1. HfO2 (P42/nmc): MACE-MPA-0 (machine-learned potential) energy relative to the P21/c structure 46.70 meV/atom